Simulation summary

| formula | space group | case | theory | result |
|---|---|---|---|---|
| BaRhPO6 | P-31c | - | MS0 | electronic density of states near the Fermi level (within about 0.4 eV) 0.545 states/eV per atom |
| SrCuO2 | Cmcm | uniaxially strained by -2.4% along [001] | PBEsol+DMFT | largest screened d-shell local moment in the paramagnetic phase 0.793 Bohr magnetons; largest equal-time local magnetic moment of any d shell 0.921 Bohr magnetons |
| C24H18NPS | P-1 | pressurized to 2 GPa | HSE06+D3(BJ) | calculated minimum direct energy gap 3.602 eV; orientationally averaged effective hole mass (harmonic average) 3.648 m0 |
| C6H4BBrO2 | C2/c | (001) biaxial strain, ε = -2.25% | HSE06+D3 | calculated minimum direct energy gap 4.848 eV |